Task: estimate the HSE06 on r²SCAN geometries result for an O atom (bonded to 1 In, 1 Ga and 1 Zn; 3.73 Å from the defect) at an O vacancy holding one H (charge -1; as H on metal; the missing O was bonded to 3 In; nearest metals In at 1.6 Å, In at 2.1 Å, In at 2.2 Å, Ga at 2.9 Å and Ga at 3.5 Å) in amorphous InGaZnO₄ cooled from the melt at 3 K/ps (remark: such values missed their lab check; a learned potential made the glass; metals trap two of the electrons, and in HSE06 such forms are almost never as stable as charge +1).
Answer: ¹⁷O C_Q -4.50 MHz